Computed values

1. Al2GaB3N3P3 (P-62m): r²SCAN+rVV10 AlBNP–GaBNP mixing energy (P-6m2 endmembers as reference) -1.136 meV per atom